Calculated properties

Calculations on Mg2Pb3SSe3Te (space group Imm2, orthorhombic) with GGA-PBEsol (remark: doubtful: the cell and its end members may not have kept one structure) yield a ΔH_mix relative to Mg2Pb3Se3Te2 (Imm2) and Mg2Pb3Se3S2 (Imm2) of 9.357 meV per atom.